First-principles data

optB88-vdW gives a neutral W vacancy (next to 3 S and 3 Se) in W$_{2}$S$_{3}$Se (R3m) (24-atom supercell, referenced to the pure elements) (remark: doubtful: it includes the strain energy of another functional's geometry) a formation energy of 4.71 eV.